Calculated properties

| formula | space group | case | method | remark | result |
|---|---|---|---|---|---|
| BaAu4As2 | - | (100) film, about 12 Å thick (on the ordered crystal's own axes), with Hg for the outermost Au | BEEF-vdW | doubtful | electronic density of states near the Fermi level (within about 0.2 eV) 0.456 states/eV per atom |
| CdSnAsP | I212121 | - | rev-vdW-DF2 | - | electronic density of states near the Fermi level (within about 0.4 eV) 0.116 states/eV per atom |
| ScCoIn<sub>5</sub> | P4/mmm, tetragonal | neutral missing indium atom (v<sub>In</sub>) (11-fold site), 28-atom cell | DFT (r2SCAN) | - | mean radial shift ⟨Δr⟩ of the defect's first neighbours (negative if inward) -0.141 Å; largest atomic shift in the host crystal 1.391 Å |
| Y<sub>5</sub>Cu<sub>4</sub>Al | P4/mmm, tetragonal | (101) surface plane, 10.1 Å film | DFT (r2SCAN) | - | mean nearest-neighbor separation 2.879 Å; separation of the film's two opposite outermost atomic planes 9.524 Å; separation of the closest pair of atoms 2.565 Å |